Simulation summary

| Compound | Case | Functional | Remark | E_seg relative to a substitutional site in bulk Rh (negative if bound) [eV] |
|---|---|---|---|---|
| Zn at the Σ9 (114)[1-10] symmetric tilt grain boundary in fcc Rh | substituting on the most compressed Rh site, one solute atom per 1.23 nm² | DFT (r2SCAN) | this method missed its lab check | -0.09 |